Calculated properties

crystal & symmetry & case & theory & remark & result \\
\hline
alpha-quartz SiO2 & P3221 & Mg on Si's site next to Sn on Si's site, charge -1, spin 1/2, about C1 symmetry, nucleus: Mg with 4 O at 1.82 to 2.01 Å, part of the defect, 2.01 Å from the atom with the most spin & r²SCAN on HSE06 geometries & HSE06, which gave the structure, may spread the hole too far; the isotropic part lacks core polarization & isotropic ²⁵Mg hyperfine coupling a 3.46 MHz; axial ²⁵Mg hyperfine coupling b (A∥ = a + 2b) -0.15 MHz \\
O vacancy in the near-interface region of crystalline monoclinic ZrO$_2$(001) on amorphous SiO$_2$ & - & 0.8 Å into monoclinic ZrO$_2$ from interface 2, site bonded to 2 Zr & DFT-r2SCAN & one site in one model; shallow levels aren't counted & stable charge with the Fermi level at the VBM of monoclinic ZrO2 2 e; stable charge with the Fermi level at the CBM of monoclinic ZrO2 0.00 e \\
CH$_3$CHOH adsorbed on the (0001) surface of ruthenium precovered with 0.6 p-cymene per nm² & - & 1.59 nm² cell, cymene: p-cymene & RPBE//rev-vdW-DF2 & the same calculation in rev-vdW-DF2 missed its lab check on clean surfaces; the clean surface's cell may differ in width & change in adsorption energy from the clean surface (positive if weaker) 0.13 eV \\
bilayer of GaSe-type Ga2SSe (Se-Ga-Ga-S from the bottom) on GaS in AbbA BccB stacking & - & stacking written from the bottom layer up, anion sites capitalized, lattice mismatch fully accommodated by strain & optB86b-vdW & not checked against measurements; sensitive to the choice of valence shells & interlayer spacing between the facing atomic planes 3.216 Å \\